Task: estimate the ωB97X-D3(BJ) result for gaseous PbI2 (name: lead diiodide).
Answer: Hirshfeld charge on the Pb atom 0.43 e and Hirshfeld charge on each I atom -0.22 e

Q: What does ωB97X-D3(BJ) give for gaseous PbO⁻ (doublet, anion of: lead monoxide)?
A: The Hirshfeld charge on the Pb atom is -0.34 e, the Hirshfeld charge on the O atom is -0.66 e, the Hirshfeld spin population on the Pb atom is 0.84 and the Hirshfeld spin population on the O atom is 0.16.